compound & space group & case & method & remark & result \\
\hline
Ir$_3$Zn$_7$ & C2/m & (100) surface plane, film thickness 13.3 Å & GGA-PBEsol & - & density of states within about 0.2 eV of the Fermi level 0.328 states/eV per atom \\
Sc$_4$PdGa$_3$ & P4/mmm & - & HSE & - & density of states within about 0.2 eV of the Fermi level 0.315 states/eV per atom \\
ScAu$_2$AgGa$_2$ & P$\bar{3}$m1 & (11$\bar{2}$0) surface plane, film thickness 8.9 Å & LDA & - & density of states within about 0.2 eV of the Fermi level 0.545 states/eV per atom \\
Pd$_4$AgSn & C2/m & (100) surface plane, film thickness 12.6 Å & GGA-PBEsol & - & density of states within about 0.2 eV of the Fermi level 0.476 states/eV per atom \\
RuIr8 & - & (110) film, about 12 Å thick ({100} on the underlying cubic axes), with Au for the outermost Ir & optB88-vdW & - & density of states within about 0.2 eV of the Fermi level 1.028 states/eV per atom \\
Ca$_2$Mg$_2$Cu & - & (11$\bar{2}$0) thin film, ca. 8 Å thick, in the ordered crystal's own setting & MS-PBEl & - & density of states within about 0.2 eV of the Fermi level 0.795 states/eV per atom \\
TaV2N & C2/m & (001) surface, 5.6 Å film & AM05 & - & density of states within about 0.2 eV of the Fermi level 0.961 states/eV per atom; spin polarisation near the Fermi level -2.83 %; largest spin moment on one atom 1.379 μB \\
CrRu5 & Cm & - & r²SCAN & - & density of states within about 0.2 eV of the Fermi level 0.892 states/eV per atom; shear modulus (Hill average) 190.5 GPa; Young's modulus (Hill average) 478.7 GPa; Poisson's ratio (Hill average) 0.256; longitudinal speed of sound in a polycrystal 7.050 km/s; transverse speed of sound in a polycrystal 4.036 km/s \\
copper germanium telluride & Imm2 & (010) surface plane, film thickness 6.3 Å & GAM & - & density of states within about 0.2 eV of the Fermi level 0.316 states/eV per atom \\
Ta$_2$Co$_2$Al & P4/mbm & (100) surface plane, film thickness 6.8 Å & GGA-PBEsol & - & density of states within about 0.2 eV of the Fermi level 0.825 states/eV per atom \\
TaMo$_2$ & P4/mmm & (110) surface plane, film thickness 9.0 Å & vdW-DF3-opt1 & doubtful & density of states within about 0.2 eV of the Fermi level 0.784 states/eV per atom \\
ScPd$_2$Cu & I4/mmm & (100) surface plane, film thickness 8.0 Å & BEEF-vdW & doubtful & density of states within about 0.2 eV of the Fermi level 0.509 states/eV per atom \\
Ta$_4$Ir$_5$Zn & P4/mmm & (101) surface plane, film thickness 11.4 Å & vdW-DF & - & density of states within about 0.2 eV of the Fermi level 0.749 states/eV per atom \\
RuPtNi$_3$Al$_5$ & P4mm & - & vdW-DF2 & - & density of states within about 0.2 eV of the Fermi level 0.398 states/eV per atom \\
Ta$_4$CN$_3$ & P$\bar{6}$m2 & (11$\bar{2}$0) surface plane, film thickness 7.4 Å & r²SCAN & - & density of states within about 0.2 eV of the Fermi level 0.468 states/eV per atom \\
Li$_2$PtAl & F$\bar{4}$3m & (110) surface plane, film thickness 12.7 Å & HSE & - & density of states within about 0.2 eV of the Fermi level 0.327 states/eV per atom \\